Computed values

Compound  Symmetry  Case  Functional  Remark  γ_surf [J/m²]
Ti₄TaN₄  #87  (100)-oriented surface, 10.0 Å thick film  GAM  doubtful: it includes the strain energy of another functional's geometry  2.11
SrNiSiN  #129  (100)-oriented surface, 3.7 Å thick film  DFT-r2SCAN  -  1.28
FeCoNi  P4/mmm  (110) surface, 3.5 Å film  DFT-PBEsol  -  2.70
PbFCl-type GdOCl  -  (100)-oriented surface, 5.8 Å thick film  DFT-r2SCAN  -  0.96